Simulation summary

Compound & Space group & System & Method & Remark & Result \\
\hline
La$_{2}$AlSi & P2$_{1}$/m & - & r²SCAN & - & unit-cell edge length a 6.238 Å; length of lattice vector b 4.134 Å; c lattice constant 9.046 Å; D$_{calc}$ 4.986 g/cm³; nearest-neighbor distance averaged over all atoms 2.886 Å; conventional unit cell angle β 108.1 ° \\
β-Li3TaO4 & C2/c & Ge substituting for Ta, 1 in 4 & HSE06 & - & substitution energy E$_{sub}$ 7.1 eV \\
Hf3FePt12 & P4/mmm & neutral Pt-on-Hf antisite (site 1 of 2), 32-atom cell & r2SCAN+rVV10 & - & density of states N(E) averaged over approximately E$_{F}$ ± 0.4 eV 0.617 states/eV per atom; DOS spin polarization near E$_{F}$ -13.93 %; maximum local spin moment 3.706 μ_B \\
TiCo$_{2}$NiSi$_{5}$ & P3m1 & neutral V$_{\mathrm{Ni}}$, relative to the pure elements, supercell of 36 atoms & LDA & doubtful: it includes the strain energy of another functional's geometry & ΔE$_{f}$ 2.9 eV \\
Ir8Al7Co & I4/mmm & close pair & HISS & - & density of states N(E) averaged over approximately E$_{F}$ ± 0.4 eV 0.077 states/eV per atom; DOS spin polarization near E$_{F}$ 4.62 %; net spin magnetization integrated over the cell 5.569 μ_B; maximum local spin moment 2.469 μ_B \\
monoclinic Ba$_{2}$CuSi$_{2}$O$_{7}$ & - & neutral V$_{\mathrm{Ba}}$, 24-atom host supercell & DD-RSH-CAM & - & calculated maximum bandgap in the neighbourhood of the Fermi energy 3.388 eV; calculated electronic gap between occupied and empty levels 3.085 eV; net spin magnetization integrated over the cell 0.000 μ_B; maximum local spin moment 0.010 μ_B \\
Pt$_{2}$Cu & Cmcm & (100) slab, 7.5 Å thick film & HSE06 & - & workfunction 5.2 eV \\
NbGeAs & P4/nmm & neutral Nb$_{\mathrm{Ge}}$, 24-atom host supercell & r2SCAN+D3(BJ) & - & density of states N(E) averaged over approximately E$_{F}$ ± 0.4 eV 0.320 states/eV per atom \\